DFT results

HSE predicts that N_O in AgZn2GaO4 (silver zinc gallium oxide) (space group I-42m) has a (0/-1) defect level above the top of the valence band of 1.61 eV and a (0/-1) defect level below the bottom of the conduction band of 0.04 eV. DD-RSH-CAM predicts that O vacancy in Mg2CdO3 (space group P-3m1) (site 2d at 1/3 2/3 0.81) (remark: further charges may be stable) has a (+2/+1) defect level above the top of the valence band of 2.87 eV, a (+2/+1) defect level below the bottom of the conduction band of 2.12 eV, a (+1/0) defect level above the top of the valence band of 3.22 eV and a (+1/0) defect level below the bottom of the conduction band of 1.78 eV. r²SCAN with HSE06 band edges gives Cl_O in KErO2 (potassium erbium oxide) (space group R-3m) (remark: 4f levels left out) a (+1/0) defect level above the top of the valence band of 5.58 eV and a (+1/0) defect level below the bottom of the conduction band of 0.06 eV. HSE gives V_Se in Cu1 Se7 Si1 Tb3 (space group P6_3) (6c lattice site at (0.1, 0.58, 0.74) in reduced coordinates) (remark: further charges may be stable; 4f levels left out) a (+2/0) defect level above the top of the valence band of 0.97 eV and a (+2/0) defect level below the bottom of the conduction band of 1.38 eV. DD-RSH-CAM predicts that Zr_La in SrLaGa3O7 (strontium lanthanum gallium oxide) (space group Cmm2) has a (+1/-1) defect level above the top of the valence band of 5.84 eV and a (+1/-1) defect level below the bottom of the conduction band of 0.93 eV. DD-RSH-CAM gives V_As in Ti2RhIrAs2 (titanium rhodium iridium arsenide) (space group Pm) (Wyckoff position 1b at (0.12, 0.5, 0.88)) (remark: further charges may be stable) a (-2/-3) defect level above the top of the valence band of 1.28 eV and a (-2/-3) defect level below the bottom of the conduction band of 0.29 eV. DD-RSH-CAM predicts that Sb_Se in Na2Se3 (sodium selenide) (space group Pnma) (4c lattice site at (0.38, 0.25, 0.2) in reduced coordinates) has a (+1/0) defect level above the top of the valence band of 0.45 eV, a (+1/0) defect level below the bottom of the conduction band of 1.34 eV, a (0/-1) defect level above the top of the valence band of 1.48 eV and a (0/-1) defect level below the bottom of the conduction band of 0.31 eV. r²SCAN gives Cl on C's site next to P on C's site in 4H-SiC (space group P63mc) (remark: Cl_C–P_C(+4) may not be converged) a (+4/+3) defect level above the top of the valence band of 0.85 eV. DD-RSH-CAM gives Nb_Si in As1 Be1 P1 Si1 (space group Cc) a (+1/0) defect level above the top of the valence band of 0.34 eV, a (+1/0) defect level below the bottom of the conduction band of 1.42 eV, a (0/-1) defect level above the top of the valence band of 1.21 eV and a (0/-1) defect level below the bottom of the conduction band of 0.55 eV. HSE gives N_O in AgBiCr2O8 (silver bismuth chromium oxide) (space group I-4) (8g site at (0.13, 0.74, 0.83)) (remark: By its imaginary polar vibration the perfect crystal would distort at 0 K, and these numbers are for the undistorted form) a (+3/+2) defect level above the top of the valence band of 0.70 eV and a (+3/+2) defect level below the bottom of the conduction band of 1.85 eV. HSE predicts that Te on Bi's site in skippenite (Bi2TeSe2) (space group R-3m) has a (+1/-1) defect level above the top of the valence band of 0.78 eV and a (+1/-1) defect level below the bottom of the conduction band of 0.41 eV. DD-RSH-CAM predicts that F_O in B1 Cl2 O3 Rb1 Zn2 (space group R32) has a (+1/-1) defect level above the top of the valence band of 6.52 eV and a (+1/-1) defect level below the bottom of the conduction band of 2.20 eV.